Task: estimate the r2SCAN+rVV10 result for a neutral Ga monovacancy in InGaAl4Sb6 (space group Pm, #6) (48 atoms per supercell) (remark: doubtful).
Answer: M_tot per cell 0.250 μ_B and maximum site-projected spin moment 0.056 μ_B

Task: estimate the HSE06 result for Rh-site In in Ca3CoRhO6 (space group R-3c, #167) (1 of 4 replaced).
Answer: M_tot per cell 16 μ_B and maximum site-projected spin moment 3.093 μ_B

Task: estimate the r2SCAN+D3(BJ) result for Ti-site vanadium in Sr2TiO3F2 (space group P4/nmm, #129) (V doping level: 25%).
Answer: M_tot per cell 1 μ_B and maximum site-projected spin moment 0.749 μ_B

Q: What does optB86b-vdW give for a neutral Cl monovacancy in ReOCl4 (space group I4, #79) (30 atoms per supercell)?
A: The M_tot per cell is 6.002 μ_B and the maximum site-projected spin moment is 1.193 μ_B.

Task: estimate the SOGGA result for Cd-site Sc in CdSnP2 chalcopyrite (1 of 8 replaced) (remark: doubtful).
Answer: M_tot per cell 0.377 μ_B and maximum site-projected spin moment 0.115 μ_B

Task: estimate the PBEsol result for Sr-site In in CsSrBi (space group P4/nmm, #129) (1 of 8 replaced) (remark: doubtful: the moment doesn't fit the electron count, so bands are partly filled on this k-mesh).
Answer: M_tot per cell 0.500 μ_B and maximum site-projected spin moment 0.055 μ_B

Q: What does r2SCAN give for Si-site In in Zn2SiO4-II (1 of 4 replaced)?
A: The M_tot per cell is 1 μ_B and the maximum site-projected spin moment is 0.130 μ_B.

Q: What does LDA give for S-site Br (site 1 of 8) in HfZr2SnS8 (space group P3m1, #156) (1 of 24 replaced) (remark: doubtful: the moment doesn't fit the electron count, so bands are partly filled on this k-mesh)?
A: The M_tot per cell is 0.560 μ_B and the maximum site-projected spin moment is 0.066 μ_B.